compound, space group, system, method, ionization energy [eV]
(100) tetragonal BaLi2GeS4 surface, I-42m, 16.7 Å thick film, r²SCAN, 6.4